When a Zn atom (bonded to 3 O; to 5 O without the defect; 1.78 Å from the defect) at an O vacancy (charge 0; the missing O was bonded to 1 Ga and 2 Zn; nearest metals Zn at 1.6 Å, Ga at 1.7 Å, Zn at 1.8 Å, Zn at 2.7 Å and Zn at 3.3 Å) in amorphous-phase InGaZnO4 is calculated with HSE06 on r2SCAN geometries (remark: such values missed their lab check; a learned potential made the glass), the quadrupole coupling C_Q of ⁶⁷Zn is -22.7 MHz.